Computed values

BaAg2SnSe3Te (P1) (-1% biaxial strain in the (001) plane) was studied in PBEsol, where its V/N equals 28.1 Å3/atom.